Simulation summary

Formula, Space group, Case, Method, Result
FeBi2ScO6, R3, -, RPBE, magnetic moment 0.50 μ_B/atom
NbTa2C3, C2/m, C2/m order, PET-OMat-S (machine-learned potential), shear modulus (VRH average) 173.5 GPa; polycrystalline Young's modulus (Hill) 437.8 GPa; largest normal-mode wavenumber at the simulation cell's Brillouin-zone center 654.3 cm-1; relative energy vs. Immm ordering -0.650 meV atom⁻¹; Poisson's ratio (Voigt–Reuss–Hill average) 0.261; polycrystalline longitudinal sound velocity 6.685 km s⁻¹